First-principles data

| crystal | symmetry | case | method | formation energy from the elements [eV/atom] | experiment |
|---|---|---|---|---|---|
| InAuCa2 | Cmcm | - | r2SCAN meta-GGA | -0.56 | - |
| AgTlI4 | C2 | - | GGA-PBE | -0.28 | - |
| KOH·2H2O | Pmc2_1 | - | r2SCAN+rVV10 | -1.24 | KOH(H2O)2 (phase not stated): formation enthalpy -251.2 kcal/mol (298.15 K) |
| CsCoO2 | I-42d | - | r2SCAN+U | -1.38 | - |
| MgLa3 | Pm-3m | - | GGA-PBE | -0.03 | - |
| LaOs2B2 | Fddd | - | GGA-PBE | -0.44 | - |
| Pd2YGe2 | I4/mmm | - | r2SCAN meta-GGA | -0.84 | - |
| Pd2MgY2 | P4/mbm | - | GGA-PBE | -0.78 | - |
| MnKP | P4/nmm | - | r2SCAN+rVV10 | -0.70 | - |
| Au2KSb | P4/nmm | - | r2SCAN+rVV10 | -0.31 | - |
| Zn3Ir4Sc | Im-3m | - | r2SCAN meta-GGA | -0.43 | - |
| Ta3HgS6 | Cmcm | - | r2SCAN meta-GGA | -1.06 | - |
| OsTa3B3 | Cmcm | spin polarization neglected | r2SCAN meta-GGA | -0.71 | - |
| FeOF | Pca2_1 | - | r2SCAN+rVV10 | -2.15 | - |
| NiLiRb2F6 | C2/m | - | r2SCAN+U | -2.67 | - |
| Be5B2F16 | C2 | - | r2SCAN meta-GGA | -3.31 | - |